r²SCAN+U predicts that europium chromium oxide (Eu₂Cr₅O₁₀) [P-1, no. 2] has a density of 5.71 g/cm³, an energy above competing phases of 7 meV/atom and a states at Fermi level of 0.64 per eV per atom. phonons alone in PBEsol, at 300 K gives ruthenium oxide (RuO₂) [P4₂/mnm, no. 136] a mean free path of electrons at 300 K of 4.3 nm.